DFT results

Crystal  Space group  Case  Method  Remark  Result
amorphous InGaZnO4  -  Ga atom (bonded to 4 O; 3.90 Å from the defect) at an O vacancy holding one H (charge -1; as H on metal; the missing O was bonded to 2 Ga and 1 Zn; nearest metals Ga at 1.5 Å, Ga at 1.5 Å, Zn at 2.0 Å, Zn at 3.8 Å and In at 3.8 Å)  r²SCAN  such values missed their lab check; a learned potential made the glass; metals trap two of the electrons, and in HSE06 such forms are almost never as stable as charge +1  gallium-71 quadrupolar coupling C_Q -8.3 MHz; EFG asymmetry parameter η 0.41
ZnO, layered hexagonal, buckling suppressed by constraint, Be dopant on 25% of cation sites  -  ε_xx = ε_yy = -2% referred to the wurtzite phase's (0001) plane, one SQS realization, Zn36Be12O48  r2SCAN+rVV10  not checked against measurements  cell parameter a 3.027 Å; c-axis length 5.399 Å
In-Zn-O in the amorphous phase (In:Zn at. ratio 2:1)  -  In atom (bonded to 4 O; 2.57 Å from the defect) at interstitial H (charge +1; as a hydroxyl; nearest metals In at 2.6 Å, In at 2.6 Å, In at 2.6 Å, In at 2.7 Å and Zn at 2.8 Å)  r²SCAN  not checked against measurements; a learned potential made the glass; includes a lasting rearrangement of the glass; without the cell's charged background, about 0.2 eV higher per unit of positive charge; with the core hole its sign may differ  initial-state In 1s core-level binding energy shift relative to the In average in the defect-free film 0.61 eV; initial-state chemical shift of the In 1s XPS binding energy from the same atom's defect-free value 0.04 eV
interstitial H near the interface of SiO2 on relaxed Si0.25Ge0.75(001)  -  1.8 Å into Si0.25Ge0.75 from interface 2, bonded to 1 Ge + 1 Si at charge +1 and to 1 Si at charge -1  HISS  one site in one model; shallow levels aren't counted  lowest-energy charge state with the Fermi level at the Si0.25Ge0.75 valence band edge 1 e; stable charge state at the CBM of Si0.25Ge0.75 -1 e
In-Ga-O in the amorphous phase (In:Ga at. ratio 2:1)  -  O atom (bonded to 3 In; to 4 In without the defect; 2.70 Å from the defect) at an O vacancy holding one H (charge -1; as H on metal; the missing O was bonded to 4 In; nearest metals In at 2.0 Å, In at 2.2 Å, In at 2.4 Å, In at 2.6 Å and Ga at 3.4 Å)  r²SCAN  such values missed their lab check; a learned potential made the glass; it may ionize in a larger cell; metals trap two of the electrons, and in HSE06 such forms are almost never as stable as charge +1; includes a lasting rearrangement of the glass  ¹⁷O quadrupolar coupling constant C_Q 4.23 MHz; EFG asymmetry parameter η 0.45
decomposition of surface-bound CH3CH2I to surface-bound CH2CH2I and H on Mo(110) with 10.7 coadsorbed F atoms per nm²  -  simulation cell of 1.12 nm² in the surface plane  harmonic transition-state theory on rev-vdW-DF2  this method missed its lab check on clean surfaces' barriers; the layer has a lower arrangement that the search missed; the barrier may be too high, as the path starts above the reactants' lowest state; the layer rearranges into a higher form than its reference, and a lower one may exist  lg(k_fwd/s⁻¹) at 200 °C 3.2; lg(k_fwd/s⁻¹) at 300 °C 4.7; lg(k_fwd/s⁻¹) at 400 °C 5.8
zinc-blende InP  F-43m  In on P's site, charge +2, spin 1, about C3v symmetry, nucleus: P with 4 In at 2.55 to 2.56 Å, 8.15 Å from the atom with the most spin, mean of 3 alike  DD-PBE0 on HSE06 geometries  the ground state is unsure  atomic spin population (Voronoi partitioning) 0.013 electrons
a-Ta2O5 with OH coverage of 4.7 nm⁻²  -  surface O atom (bonded to 2 Ta, and to Al of the adsorbate; 1.7 Å below the adsorbate-free surface's top heavy atom) beside the adsorbed product of the step O-H* + AlMe2(OiPr) → O-AlMe(OiPr)* + CH4, θ = 0.79 nm⁻²  r2SCAN ΔSCF on r2SCAN+rVV10 geometries  its lab check passed, but had no case like this; one small patch, and a learned potential made the glass; the surface is metastable, as it has a lower form; the product may have lower forms  O 1s core-level binding energy (CLBE, from the surface's pre-adsorption vacuum level, aligned to one measured peak) 535.40 eV; ΔE_B(O 1s) relative to the substrate line 0.17 eV; O 1s initial-state shift vs. the substrate line -0.22 eV; O 1s XPS shift due to final-state effects, measured from the substrate's own peak 0.39 eV